Computed values

- Ni<sub>5</sub>O<sub>8</sub> (C2/m), (100)-oriented surface, 13.5 Å thin film: hybrid DFT (HSE06) (remark: not the ground state) calculated band-gap energy 2.04 eV
- SrCaTi<sub>2</sub>O<sub>6</sub> (I-42m): DFT (r2SCAN) (remark: doubtful: the cell and its end members may not have kept one structure) energy relative to the composition-weighted average of CaTiO<sub>3</sub> and SrTiO<sub>3</sub> in their I4/mcm forms 7.885 meV/atom
- CoPdNi<sub>5</sub> (I4mm), neutral Pd antisite on the Ni site (site 5 of 5), pure-element reservoirs, 35-atom supercell: MACE-MPA-0 (machine-learned potential) energy of formation 0.11 eV
- In<sub>6</sub>P<sub>2</sub>As<sub>3</sub>Sb (P-4m2), neutral In antisite on the As site (site 2 of 2), pure-element reservoirs, 24-atom supercell: DFT-PBEsol energy of formation 2.08 eV
- NaAgC2 (P4/mmm), neutral Ag-on-Na antisite, 32-atom cell, from the pure elements: hybrid DFT (HSE06) (remark: doubtful: it includes the strain energy of another functional's geometry) energy of formation 2.18 eV
- Hf<sub>6</sub>PtIn<sub>2</sub> (P-62m), neutral B in an interstitial position, pure-element reservoirs, 27-atom supercell: SevenNet-0 (machine-learned potential) energy of formation 0.00 eV
- Ti<sub>6</sub>Ru<sub>5</sub>Ir (Immm): optB88-vdW density of states N(E) averaged over approximately E<sub>F</sub> ± 0.4 eV 0.561 states/eV per atom
- Sr<sub>2</sub>Y<sub>2</sub>O<sub>5</sub> (C2/m): DFT (r2SCAN) (remark: doubtful) effective mass of electrons 0.74 m0
- A15 V<sub>3</sub>Ge (Pm-3n), vanadium-site In, 1-in-24 replacement: DFT (r2SCAN) cell parameter a 4.766 Å, mean dopant–neighbour distance over the 14 closest atoms 2.856 Å, relative change in volume per atom 1.889 %
- YCu<sub>3</sub>O<sub>4</sub> (Pm-3n), neutral Y vacancy defect, 32-atom host supercell: DFT (r2SCAN) mean outward relaxation of the nearest neighbours around the defect 0.118 Å, max. displacement of host atoms 0.118 Å
- YAuGa6 (P4/mmm), neutral Y-on-Ga antisite (next to 5 Ga), 32-atom cell: r²SCAN+SOC density of states N(E) averaged over approximately E<sub>F</sub> ± 0.4 eV 0.295 states/eV per atom
- Fr<sub>4</sub>HfTe<sub>4</sub> (I-42m): PET-MAD-S 1.6+D3(BJ) (machine-learned potential) heat of formation -1.16 eV/atom
- CuGaSTe (Cc): hybrid DFT (HSE06) calculated band-gap energy 1.71 eV
- CdHgS<sub>2</sub> (P-4m2), (100)-oriented surface, 6.2 Å thin film: Stillinger-Weber (force field) E<sub>surf</sub> 0.79 J/m2
- CoPt (I4<sub>1</sub>/amd), (001)-oriented surface, 9.4 Å thin film: DFT (r2SCAN) E<sub>vac</sub> − E<sub>F</sub> 5.06 eV
- CrPd<sub>2</sub>O<sub>6</sub>, neutral O vacancy defect (next to 1 Cr and 2 Pd) in a sheet, 27-atom host supercell: PBEsol+SOC net μ<sub>spin</sub> per cell 5.997 Bohr magnetons, highest spin moment of any atom 2.125 Bohr magnetons, maximum absolute local orbital moment 0.056 Bohr magnetons